Computed values

Q: What does PBEsol ΔSCF on r2SCAN+rVV10 geometries give for a surface Ir atom (bonded to 9 Ir, and to C of the adsorbate; 1.3 Å below the adsorbate-free surface's top heavy atom; one of 3 alike) beside reacted hexafluorobutadiene (split into F (on Ir) and C4F5 (on Ir and O)) on 0.25 ML O(fcc)/Ir(111)-(2×2) (coverage 0.98 × 10¹⁴ cm⁻²) (remark: its lab check passed, but had no case like this; other products may be lower)?
A: The binding energy of the Ir 4f7/2 photoemission line (zero at the Fermi level, calibrated using one measured line) is 60.70 eV and the Ir 4f7/2 relative binding energy (substrate line set to zero) is -0.10 eV.